Calculated properties

r²SCAN run on Σ3 ATGB with boundary planes (110) and (114) and tilt axis [1-10] in cubic rock-salt HfN (remark: not checked against measurements; a lower structure may exist; the cut leaves faces that lie above the crystal's plain ones) finished: work of separation = 4.24 J/m²
RPBE run on Σ25 (430)[001] symmetric tilt grain boundary in CsCl-type NiAl (remark: not checked against measurements; may depend on the cell's size) finished: work of separation = 2.39 J/m²
RPBE run on the Σ25 (710)[001] symmetric tilt grain boundary in β-Sn (remark: not checked against measurements; a lower structure may exist; the cut leaves faces that lie above the crystal's plain ones; may depend on the cell's size; the boundary is a wide layer) finished: work of separation = 0.48 J/m²
RPBE run on (013) twin boundary in NiSi of MnP structure type (remark: not checked against measurements; the work of separation may be too high; may not be converged) finished: work of separation = 2.56 J/m²
GGA-PBEsol run on Σ43 (335)[1-10] symmetric tilt grain boundary in rock-salt TiN (remark: not checked against measurements) finished: work of separation = 3.94 J/m²
RPBE run on the (1 1 -2 11)[1-100] symmetric tilt grain boundary in hcp Ru (remark: not checked against measurements) finished: work of separation = 3.56 J/m²
RPBE run on Σ89 (13 3 0)[001] symmetric tilt grain boundary in bcc Mo (remark: not checked against measurements) finished: work of separation = 4.06 J/m²
GGA-PBEsol run on Ag (fcc) Sigma 21 (4-21)/[11-2] symmetric tilt grain boundary (remark: not checked against measurements) finished: work of separation = 1.85 J/m²
r²SCAN run on Σ9 (221)[1-10] symmetric tilt grain boundary in bcc Ta (remark: not checked against measurements; the work of separation may be too high; may not be converged; may depend on the cell's size) finished: work of separation = 4.42 J/m²
GGA-PBEsol run on Σ11(332)[1-10] symmetric tilt boundary in an fcc Cu bicrystal (remark: not checked against measurements) finished: work of separation = 2.79 J/m²
RPBE run on Σ25 [11-2](534) symmetrical tilt grain boundary in face-centered cubic iridium (remark: not checked against measurements) finished: work of separation = 3.33 J/m²
r²SCAN run on (32-53) twin boundary in TaN of WC structure type (remark: not checked against measurements; a lower structure may exist) finished: work of separation = 3.78 J/m²
r²SCAN run on Σ59 (3 3 10)[1-10] symmetric tilt grain boundary in bcc W (remark: not checked against measurements) finished: work of separation = 5.27 J/m²
HSE06 run on Σ5 (740)/(810)[001] asymmetric tilt grain boundary in diamond-cubic Si (remark: not checked against measurements) finished: work of separation = 2.86 J/m²
GGA-PBEsol run on Σ33 (554)[1-10] STGB in FCC Al (remark: not checked against measurements) finished: work of separation = 1.64 J/m²
GGA-PBEsol run on the Σ51 (117)[1-10] symmetric tilt grain boundary in CsCl-type RhAl (remark: not checked against measurements) finished: work of separation = 3.91 J/m²
RPBE run on [1-100] symmetric tilt grain boundary with (11-22) boundary plane in hcp Ti (remark: not checked against measurements; the work of separation may be too high; may depend on the cell's size; the boundary is a wide layer) finished: work of separation = 3.64 J/m²
GGA-PBEsol run on Σ65 (810)[001] symmetric tilt grain boundary in fcc Rh (remark: not checked against measurements) finished: work of separation = 4.23 J/m²
RPBE run on the Σ33 (714)[11-2] symmetric tilt grain boundary in CsCl-type IrAl (remark: not checked against measurements) finished: work of separation = 2.65 J/m²
RPBE run on interface formed by two C54-structured TiSi2 (001) surfaces separated by a layer of carbon (6.8 atoms/nm²), bottom first and top last, parallel alignment of close-packed rows, a-axis shortest, c-axis longest (remark: the same calculation in r2SCAN missed its lab check; an idealized interface; a lower structure may exist) finished: work of separation along the weakest cleavage plane = 1.69 J/m²
r²SCAN run on N-decorated interface (11.5 N/nm²) between the Al and Al2 terminations of θ-CuAl2(110), stack given from the bottom upwards, close-packed rows aligned (remark: this method missed its lab check; an idealized interface; the parted faces rebuild) finished: work of separation along the weakest cleavage plane = 1.32 J/m²
r²SCAN run on the Σ83 (119)[1-10] symmetric tilt grain boundary in fcc Au (remark: not checked against measurements; a lower structure may exist; the work of separation may be too high; may not be converged; may depend on the cell's size) finished: work of separation = 1.75 J/m²
r²SCAN run on Σ19 (331)[1-10] symmetric tilt grain boundary in rock-salt MgO (remark: not checked against measurements) finished: work of separation = 2.28 J/m²
GGA-PBEsol run on Σ83 (735)[11-2] symmetric tilt grain boundary in diamond-cubic Ge (remark: not checked against measurements; may depend on the cell's size) finished: work of separation = 1.53 J/m²